Calculated properties

With rev-vdW-DF2, we obtain for CO adsorbed on Mo(110) precovered with 10.7 O per nm² (1.12 nm² cell) (remark: the layer has a lower arrangement that the search missed) an adsorbate net charge from Bader charge analysis of -0.33 e, a change in work function due to adsorption of 0.28 eV and a highest harmonic vibrational frequency of the adsorbate of 1951 cm⁻¹.

With rev-vdW-DF2, we obtain for adsorbed RuO3(OH) on Ru(0001) (remark: some starts fell apart, so it may be short-lived) an adsorbate net charge from Bader charge analysis of -2.02 e, a Δφ on adsorption at 1.02 nm² per adsorbate of -0.07 eV and a highest harmonic vibrational frequency of the adsorbate of 3488 cm⁻¹.